DFT results

Task: estimate the HSE result for PbSi₇C₈ (space group F4̄3m, cubic).
Answer: theoretical energy gap 2.30 eV